Calculated properties

With HSE06@PBE, we obtain for AgNa3O in Pm-3m (biaxially strained by -2.4% in the (001) plane) a theoretical lowest direct bandgap of 1.376 eV.

With PBE, we obtain for CuCrAsI in R3m a lattice parameter a of 3.910 Å, a c-axis length of 20.73 Å, a mass per unit volume of 5.760 g/cm3, an average nearest-neighbor distance ⟨dNN⟩ of 2.453 Å, a minimum distance from I to its nearest neighbors of 2.690 Å and a distance from iodine to the furthest atom in its first coordination sphere of 2.690 Å.

Calculations on InN3ScY in P3m1 (biaxially strained by -3% in the (0001) plane) with HSE06 yield a theoretical lowest direct bandgap of 2.922 eV.

Calculations on FeLaO2S in P4/mmm with PBE yield a formation enthalpy of -1.68 eV/atom.

With HSE06@PBE, we obtain for Ba2GaO6Ta in P4/mmm (biaxially strained by -1.2% in the (100) plane) a theoretical lowest direct bandgap of 3.444 eV.

Calculations on Al3Cu2 in P-3m1 (biaxially strained by -1.6% in the (0001) plane) with PBE yield a density of electronic states g(E) within roughly 0.2 eV on either side of the Fermi level of 0.258 states/eV per atom, an elastic strain energy of 6.036 meV/atom and a mean in-plane stress σ∥ (positive = tensile) of -4.139 GPa.

With PBE, we obtain for CdSeTeZn in Pmm2 (biaxially strained by -2.4% in the (100) plane) a distance from zinc to the furthest atom in its first coordination sphere of 2.627 Å and a lattice strain Δd/d0 of the (100) planes of 2.124 %.

Calculations on a nanosheet of zirconium trisulfide (ZrS3) with LDA yield an E_vac − E_VBM of 6.11 eV.

Calculations on CdMnTe2 in R3m with r²SCAN (remark: not the ground state; doubtful: it includes the strain energy of another functional's geometry) yield a total energy with respect to the P-3m1 structure of -127.4 meV/atom.

Calculations on ZnGaAlO4 in Imma (+0.5% biaxial strain in the (001) plane) with PBEsol yield a distance from gallium to the furthest atom in its first coordination sphere of 1.996 Å and a lattice strain Δd/d0 of the (001) planes of -0.561 %.

Calculations on Ge3N8Si3 in Pm (uniaxially strained by -3% along [001], zero transverse strain) with PBEsol (remark: doubtful) yield an elastic strain energy of 11.10 meV/atom.

With PBE, we obtain for Bi2HgSn in R3m a density of electronic states g(E) within roughly 0.2 eV on either side of the Fermi level of 0.281 states/eV per atom and an average Fermi velocity of 5.159 10⁵ m/s.

Calculations on O6SrZr3 in R32 with r²SCAN yield a theoretical band-gap energy of 0.24 eV.

Calculations on Cd2Hg3S3Se2 in R3m with Stillinger-Weber (force field) yield a bulk elastic modulus of 59 GPa.

With PBEsol, we obtain for B2 TiZn in Pm-3m an average volume per atom of 14.9 Å^3/atom.

With PBEsol, we obtain for NaV2S4 in P2/m (on the lattice of NaCr2S4) a density of electronic states g(E) within roughly 0.2 eV on either side of the Fermi level of 0.920 states/eV per atom, a spin polarization near the Fermi level of 92.32 % and a maximum local spin moment of 1.578 Bohr magnetons.